| Compound | Space group | System | Method | Remark | Result |
|---|---|---|---|---|---|
| L12 MnZn3 | Pm-3m, no. 221 | - | PET-OMat-S (machine-learned potential) | not the ground state | B0 168 GPa |
| ordered In0.75Ga0.25N | P3m1, no. 156 | biaxially strained by +0.5% in the (0001) plane | DFT-PBEsol | - | strain perpendicular to the (0001) plane -0.347 % |